Q: What does r²SCAN give for zinc sulfide in P3m1 (+2.4% uniaxial strain along [1-100])?
A: The calculated energy band gap is 2.62 eV.
Experimentally, unstrained ZnS (phase not stated) has a band gap of 3.8 eV (direct).

Task: estimate the GGA-PBEsol result for copper germanide in P-6m2 (+0.75% biaxial strain in the (0001) plane).
Answer: lattice parameter a 2.711 angstrom, lattice constant c 8.146 angstrom, density ρ 8.431 g/cc, mean distance to the closest neighbouring atom 2.545 angstrom, shortest Cu–neighbor distance in the first coordination shell 2.521 angstrom and maximum first-shell bond length around copper 2.711 angstrom